DFT results

formula, symmetry, case, method, remark, result, lab value
Zn2Si2As3Sb, C2, -, RS-DDH, -, calculated largest spacing between adjacent energy levels near the Fermi level 1.091 eV; calculated HOMO-LUMO energy gap ΔEHL 1.091 eV, -
Mo3TeSSe4, Cm, -, optB88-vdW, doubtful: it includes the strain energy of another functional's geometry, mixing energy relative to Mo3S2Se4 and Mo3Te2Se4 in the Cm structure -1.190 meV per atom, -
Sb2SSeTe, C2/m, -, r2SCAN+D3(BJ), -, volume per atom 28.2 Å³/atom, -
La2Sn2O7, Fd-3m, "H-for-O substitution (H_O) (next to 4 La), 1 of 28 replaced", r²SCAN, "doubtful: the moment doesn't fit the electron count, so bands are partly filled on this k-mesh", net spin magnetization integrated over the cell 0.889 Bohr magnetons; largest atomic spin magnetic moment 0.054 Bohr magnetons, -
gray antimony (Sb), -, "substitutional Au impurity (Au_Sb), 6.25% Au-doped", optB88-vdW, -, "near-Fermi-level density of states (DOS, window half-width ≈ 0.4 eV) 0.398 states/eV per atom", -
Ca4Mg(110) surface, P-42_1c, 5.0 Å thick layer, vdW-DF2, -, electron work function 2.97 eV, -
HfZrCN, P4mm, -, r2SCAN+SOC, -, "near-Fermi-level density of states (DOS, window half-width ≈ 0.4 eV) 0.227 states/eV per atom", -
Cr2AgS4, I4_1/amd, "neutral Ag self-interstitial (Ag_i), 28 atoms per supercell", PBEsol+DMFT, -, largest screened d-shell local moment in the paramagnetic phase 3.058 Bohr magnetons; largest instantaneous d-shell moment m_inst 3.297 Bohr magnetons, -
MgCd3Zn2O6, Pm, "neutral Cd vacancy (site 3 of 3), 24-atom cell", HISS, doubtful, calculated largest spacing between adjacent energy levels near the Fermi level 1.646 eV, -
Ti4C2AsP(11-20) surface, P-6m2, 6.3 Å thick layer, PET-OMat-S (machine-learned potential), -, γ_surf 2.15 J m⁻², -
Nb4Mo3Rh, Pmmm, "W-for-Nb substitution (W_Nb) (next to 4 Mo and 4 Rh), 1 of 16 replaced", GGA-PBEsol, -, "near-Fermi-level density of states (DOS, window half-width ≈ 0.4 eV) 0.695 states/eV per atom", -
Y8C4Bi, C2/m, "neutral Y vacancy (V_Y) (site 4 of 4), 26 atoms per supercell", HSE, -, "near-Fermi-level density of states (DOS, window half-width ≈ 0.4 eV) 0.446 states/eV per atom", -
Al5P2Sb3, Imm2, -, vdW-DF3-opt2, -, calculated lowest direct band-gap energy E_dir 0.490 eV, -
Au5Zn4Ge(110) surface, P4/mmm, 6.8 Å thick layer, optPBE-vdW, doubtful: it includes the strain energy of another functional's geometry, γ_surf 0.60 J m⁻², -
Nb2W2S7Se, P1, -, HSE06+D3(BJ), -, "near-Fermi-level density of states (DOS, window half-width ≈ 0.4 eV) 0.339 states/eV per atom", -
NbMo2Se2Te4, P3m1, "I-for-Te substitution (I_Te) (site 3 of 4), 1 of 16 replaced", rev-vdW-DF2, doubtful: it includes the strain energy of another functional's geometry, energy of substitution 0.22 eV, -
SrS2, C2/c, "neutral S vacancy, 24-atom cell, Sr-rich", r2SCAN+D3(BJ)-ATM, -, E_form -1.55 eV, -
CaPb2, Pnma, -, HISS, -, calculated E_gap 0.00 eV, -
CoNi3Cu4, P4mm, "Mg-for-Cu substitution (Mg_Cu) (site 2 of 3), 1 of 16 replaced", PET-OMat-S (machine-learned potential), -, energy of substitution -0.26 eV, -
AlSiTe, R-3m, "sheet, 1 ML", r2SCAN+rVV10, -, effective mass of electrons 0.30 mₑ, -
Li2BeSiTe4, I-4, "Al-for-Be substitution (Al_Be), 1 of 4 replaced", WC, -, calculated largest spacing between adjacent energy levels near the Fermi level 1.268 eV; calculated HOMO-LUMO energy gap ΔEHL 0.000 eV, -
Hf2O, Pnnm, "Se-for-O substitution (Se_O), 1 of 8 replaced", GGA-PBEsol, -, energy of substitution 4.95 eV, -
Ga3AlP2As2, Fmm2, "neutral As-on-P antisite defect (As_P), 32-site supercell, all Δμ = 0 relative to the elemental phases", rMS-RPBEl, doubtful: it includes the strain energy of another functional's geometry, E_form 0.20 eV, -
MnCo3B2, Fmm2, -, GGA-PBEsol, -, volume per atom 8.6 Å³/atom, -
WFePd6, P4/mmm, "Ni-for-Fe substitution (Ni_Fe), 1 of 4 replaced", r²SCAN, -, "near-Fermi-level density of states (DOS, window half-width ≈ 0.4 eV) 0.651 states/eV per atom; spin polarization ratio near the Fermi energy -32.40 %; net spin magnetization integrated over the cell 14.85 Bohr magnetons; largest atomic spin magnetic moment 3.620 Bohr magnetons", -
L12 MnNi3, -, -, HISS, -, calculated E_gap 0.00 eV, "band gap = 0 eV (ordered fcc, metallic, no gap)"
Ti3Co2Ga3, P-62m, -, PET-OMat-S (machine-learned potential), -, VRH shear modulus G 72.29 GPa; Hill-averaged Young's modulus 182.9 GPa; second-order elastic constant C11 225.5 GPa; second-order elastic constant C12 91.00 GPa; second-order elastic constant C13 90.88 GPa; second-order elastic constant C33 179.8 GPa, -
Rh2Pt3(110) surface, I4/mmm, 7.7 Å thick layer, HSE, doubtful: it includes the strain energy of another functional's geometry, γ_surf 2.22 J m⁻², -
Pb2CdSnS4, Pmm2, "neutral Sn-on-Cd antisite defect (Sn_Cd), 32-site supercell, all Δμ = 0 relative to the elemental phases", HSE, -, E_form 0.52 eV, -
Co2HfCSi, Cmcm, "neutral C self-interstitial (C_i), 30 atoms per supercell", GGA-PBEsol, -, "near-Fermi-level density of states (DOS, window half-width ≈ 0.4 eV) 0.651 states/eV per atom", -
Zr2Pd2Cu2GaAl, P-4m2, "neutral Pd-on-Ga antisite defect (Pd_Ga), 32-site supercell, all Δμ = 0 relative to the elemental phases", r²SCAN, -, E_form 0.54 eV, -
perovskite CaPbO3, -, -, MACE-MPA-0 (machine-learned potential), -, volume per atom 14.1 Å³/atom, -